crystal; space group; functional; elastic shear modulus [GPa]; Young modulus [GPa]
Zn5Pd4IrMn2; P4/mmm; DFT-r2SCAN; 65; 172
Ru4Ac8O19; P-4; DFT-PBEsol; 50; 131